Calculated properties

[a mean-field microkinetic model on r²SCAN+rVV10//rev-vdW-DF2 (worse than guessing on published processes)] thermally driven ALD of NiSi₂ on (111)-oriented, Si-terminated NiSi₂ with the pulse sequence Ni(CH2CHCH2)Cp → SiH₂I₂, doses: 10 Pa for 2 s then 100 Pa for 10 s, with 5 s purges (remark: this model missed its lab check; growth from the precursor alone may be false; the model has no sink for the precursor's carbon, so any that stays limits growth; some by-products' volatility is assumed; self-limited growth, off the film's composition, with solid C favoured): net GPC (Ni, 400 °C) = 1.1 atoms/nm², net GPC (Si, 400 °C) = 0.75 atoms/nm²
[rev-vdW-DF2] Si₂H₆ on p(2×2)-O/Ir(111), 0.25 ML O in fcc hollows, coverage 0.98 per nm², reacted: split into SiOH (with O from the surface, on Ir), 4 × H (on Ir) and SiH (on Ir and O), 4 Si-H and 1 Si-Si bonds opened: shortest adsorbate–surface Si–Ir distance = 2.37 Å